Computed values

RPBE predicts that a single Co adatom on Rh(100) (remark: the same calculation in r2SCAN+rVV10 missed its lab check on barriers) has a hopping diffusion barrier in the easiest direction of 0.759 eV and a barrier for exchange with a surface atom of 1.074 eV.

r²SCAN+rVV10 gives Ru_1 on Au(111) (remark: this method missed its lab check on barriers) a hopping diffusion barrier in the easiest direction of 0.086 eV.

PBEsol gives a lone Ru adatom on the Ga-alloyed Cu(111) surface, with Ga in 25% of top-layer sites (remark: not checked against measurements; the added element's arrangement is assumed) a hopping diffusion barrier in the easiest direction of 0.113 eV and a barrier for exchange with a surface atom of 0.606 eV.

RPBE gives Ru_1 on Ag(110) (remark: the same calculation in r2SCAN+rVV10 missed its lab check on barriers; the adatom is metastable, as it's lower once it enters or rearranges the surface) a hopping diffusion barrier in the easiest direction of 0.390 eV, a hopping diffusion barrier in the second easiest direction of 1.426 eV and a barrier for exchange with a surface atom of 0.248 eV.

PBEsol predicts that a single Cu atom adsorbed on a pseudomorphic Ta bilayer on Mo(110) (remark: not checked against measurements; the added element's arrangement is assumed) has a hopping diffusion barrier in the easiest direction of 0.307 eV.

RPBE predicts that N_1 on Ta(110) (remark: the same calculation in r2SCAN+rVV10 missed its lab check on barriers) has a hopping diffusion barrier in the easiest direction of 1.268 eV.

PBEsol predicts that Cu/1T-HfS2 monolayer (single adatom) (remark: the same calculation in r2SCAN+rVV10 missed its lab check on barriers) has a hopping diffusion barrier in the easiest direction of 0.615 eV.

rev-vdW-DF2 gives an isolated Au adatom on clean Ta-terminated θ-TaN(0001) (remark: the same calculation in r2SCAN+rVV10 missed its lab check on barriers) a hopping diffusion barrier in the easiest direction of 0.289 eV.

RPBE gives a single Cu adatom on Ru(0001) with Al in a quarter of its top layer (remark: not checked against measurements; the added element's arrangement is assumed) a hopping diffusion barrier in the easiest direction of 0.251 eV.

r²SCAN+rVV10 predicts that a single F adatom on uncoated TiN(100) (remark: this method missed its lab check on barriers; the program warned about an electronic state) has a hopping diffusion barrier in the easiest direction of 0.895 eV.

r²SCAN+rVV10 predicts that a single Cu adatom on W(110) with Ga in a quarter of its top layer (remark: not checked against measurements; the added element's arrangement is assumed) has a hopping diffusion barrier in the easiest direction of 0.524 eV and a barrier for exchange with a surface atom of 0.839 eV.

PBEsol gives one Ru adatom on 0.25 ML S/Ir(111) (remark: not checked against measurements; functionals disagree on its spin; the added element's arrangement is assumed) a hopping diffusion barrier in the easiest direction of 0.654 eV.

rev-vdW-DF2 predicts that a single F adatom on bare α-Al2O3(0001) (remark: the same calculation in r2SCAN+rVV10 missed its lab check on barriers) has a hopping diffusion barrier in the easiest direction of 2.531 eV.

rev-vdW-DF2 gives a single Ru adatom on monolayer MoS2 under 1.5% of biaxial tension (remark: the same calculation in r2SCAN+rVV10 missed its lab check on barriers) a hopping diffusion barrier in the easiest direction of 0.892 eV.